{"compound": "OH-terminated amorphous SiO₂ (4.1 OH nm⁻²)", "system": "reaction O-H* + HfCl4 → O-HfCl3* + HCl at a full inhibitor layer of 1,3-diisopropylimidazol-2-ylidene (bound by IiPr + H* → C9H17N2*; 0.7 per nm²), 1.45 nm² cell, gas at 10 Pa", "method": "transition-state theory on optB88-vdW//r2SCAN+rVV10", "remark": "not checked against measurements; one patch of a glass that a learned potential made; the slab has a lower form; with estimated vibrations", "log10 of the net rate per site in s⁻¹, ignoring competing reactions (150 °C)": 0.3, "log10 of the net rate per site in s⁻¹, ignoring competing reactions (250 °C)": 2.7, "log10 of the net rate per site in s⁻¹, ignoring competing reactions (350 °C)": 3.9}